DFT results

According to PBEsol on HSE06 geometries, the gallium–hydrogen complex (Ga$_\text{Si}$–H$_\text{i}$) in quartz (SiO$_2$) (space group P3$_2$21) (charge +1, spin 1/2, about C1 symmetry, nucleus: H with 1 O at 0.98 Å, part of the defect, 3.49 Å from the atom with the most spin) (remark: HSE06, which gave the structure, may spread the hole too far) has an isotropic ¹H HFCC a$_{iso}$ of 0.18 MHz, an axial component b of the ¹H hyperfine tensor (with A∥ = a + 2b) of 0.82 MHz and an integrated spin magnetization in the atom's Voronoi volume of 0.000 electrons.
At the r2SCAN on HSE06 geometries level, a gallium dopant on an indium site (GaIn) in bixbyite In$_2$O$_3$ (space group Ia$\bar{3}$) (charge +1, spin 1/2, on the In site with 6 O at a mean 2.18 Å, about C1 symmetry, nucleus: In with 6 O at 2.11 to 2.26 Å, 4.81 Å from the atom with the most spin) (remark: the isotropic part lacks core polarization) shows an isotropic hyperfine coupling constant a$_{iso}$ for ¹¹⁵In of -55.7 MHz and an axial hyperfine parameter b for indium-115 (with A∥ = a + 2b) of 1.50 MHz.
At the optB88-vdW//r2SCAN+rVV10 level, (benzene)(1,3-cyclohexadiene)ruthenium adsorbed on a full inhibitor layer of butanethiol (bound by BuSH → C4H9S* + ½ H2; 5.7 per nm²) on clean Ru(0001) (1.57 nm² of surface per supercell) (remark: not checked against measurements) shows an energy of molecular adsorption, with negative values meaning bound of -0.69 eV.
According to ωB97M-V//ωB97X-D3(BJ), the gas-phase reaction HfCpCl3 + SiH3NHSiH3 → Hf(N(SiH3)2)CpCl2 + HCl (second reactant: a molecular model of an imide bridge; surface modeled: silicon nitride) (remark: not checked against measurements) has an enthalpic barrier at 298 K from infinitely separated reactants along the singlet reaction path of 67.8 kJ mol⁻¹.
At the DFT (PBEsol) level, HfO$_2$ in the polar orthorhombic Pca2_1 structure with La replacing 12.5% and Ce replacing 6.25% of the cations, charge-balanced by vacancies on 3.12% of the O sites (zero external stress, one Hf$_{26}$La$_4$Ce$_2$O$_{62}$ SQS supercell, one domain, index 1 for the long axis and 3 for the polar axis, pointing along P relative to fluorite) (remark: not checked against measurements; the polar phase is strongly distorted) shows a C44 of 72 GPa, a C55 of 63 GPa and a C66 of 83 GPa.
According to r2SCAN+rVV10, the reaction [C2H3O2]* + WF6 → F* + [C2H3O2]WF5* at a full inhibitor layer of acetic acid (bound by AcOH → C2H3O2* + ½ H2; 5.6 per nm²), less one molecule per cell, on clean TiN (100) facet (1.78 nm² of surface per supercell) (remark: not checked against measurements; from a constrained structure, not a true saddle) has a transition-state level, with the zero of energy at the separated reactants of -0.64 eV and an activation energy E$_a$ referenced to the adsorbed state of 1.91 eV.
According to DFT (r2SCAN), an O atom (neighbours Ga at 1.84 Å (which has 3 O), Zn at 1.84 Å (3 O), In at 2.07 Å (5 O); 2.57 Å from the defect) at an O vacancy holding one H (charge +1; as H on metal; the missing O was bonded to 1 Ga and 3 Zn; nearest metals Ga at 1.7 Å, Zn at 2.0 Å, Zn at 2.3 Å, Zn at 2.6 Å and Ga at 3.8 Å) in amorphous InGaZnO4 of low density (4.75 g/cm³) (remark: such values missed their lab check; a learned potential made the glass) has a ¹⁷O NMR quadrupolar coupling parameter C_Q of 4.09 MHz and an EFG tensor asymmetry of 0.34.
At the ωB97M-V//ωB97X-D3(BJ) level, the gas-phase dissociation InMe2(OPh) → InMe2 + OPh (remark: not checked against measurements) shows a bond strength (BDE, 0 K) of 2.88 eV.
At the optB88-vdW//rev-vdW-DF2 level, the (101) face of Mo$_5$Si$_3$ (space group I4/mcm) (outer planes as cut: Mo/Mo/Si/Mo at depths of 0.0/0.7/1.1/1.3 Å, axes: 9.7 × 9.7 × 4.9 Å) (remark: not checked against measurements) shows a vacuum work function of 4.47 eV.
At the BEEF-vdW on rescaled rev-vdW-DF2 geometries level, a single titanium solute atom on a substitutional site 4.6 Å below the (111) surface of platinum (remark: the same calculation in rev-vdW-DF2 missed its lab check on pure metals) shows a substitutional energy of Ti at the Pt site (μ_Ti and μ_Pt from the pure solids) of -3.82 eV.
At the LAK ΔSCF on r2SCAN geometries level, a Zn atom (neighbours O at 1.85, 1.96, 1.98 and 2.33 Å; nearest metal In at 2.70 Å; 2.7 Å from the defect) at an O vacancy (charge +2; the missing O was bonded to 3 In and 1 Zn; nearest metals In at 2.4 Å, In at 2.5 Å, Zn at 2.7 Å, In at 2.9 Å and Zn at 3.1 Å) in amorphous mixed oxide of indium, gallium and zinc in the atomic proportions 5:1:6 (remark: not checked against measurements; a learned potential made the glass; without the cell's charged background, about 0.2 eV higher per unit of positive charge) shows a Zn 2p core-level binding energy shift relative to the Zn average in the defect-free film of 0.61 eV.
According to r2SCAN ΔSCF on r2SCAN+rVV10 geometries, an O atom (bonded to H and C, and to Ge of the surface) of intact adsorbed MeOH on Ge(100)-p(2×2) (clean, buckled dimers) (0.78 nm⁻² coverage) (remark: not checked against measurements) has an initial-state part of the O 1s shift (relative to O bonded to H and C in gaseous MeOH) of 2.93 eV.
At the r2SCAN+rVV10 level, MeOH adsorbed on bare monoclinic ZrO2(-111) (adsorbed as the whole molecule, 0.75 per square nanometre) shows a net Bader charge of the adsorbate of -0.01 e and a vacuum level shift upon adsorption of -0.32 eV.
According to rev-vdW-DF2, adsorbed CCH$_2$CHC on Ir(111) has a shortest C–Ir bond length between adsorbate and surface of 1.98 angstrom, a longest carbon-carbon bond length in the adsorbate of 1.53 angstrom and a longest C-H bond length in the adsorbate of 1.10 angstrom.
According to transition-state theory on HSE06-D3(BJ)//r2SCAN+rVV10, H2O adsorbed on a full inhibitor layer of acetic acid (bound by AcOH + OH* → C2H3O2* + H2O; 5.6 per nm²) on native copper oxide modeled as Cu$_2$O(100) with 5.6 bridging OH nm⁻² (at a gas pressure of 10 Pa, in a 1.43 nm² simulation cell) (remark: r2SCAN+rVV10 missed its lab check on layers' densities and losses; the reference surface relaxed to a lower form) has a log10 of the fractional coverage of physisorbed or chemisorbed intact molecules in equilibrium with the gas at 250 °C, not counting reactions of -10.2.
According to hybrid DFT (HSE06), interstitial H near the interface of SiO2 on Si(001) under 1.5% biaxial compression (8.3 Å into the Si from interface 1, bonded to 2 Si at charge +1, bonded to 1 Si at charge -1) (remark: one site in one model; this method missed its lab check; includes rebonding) has a configuration coordinate displacement ΔQ for the +1/-1 transition of 5.4 amu^½ Å.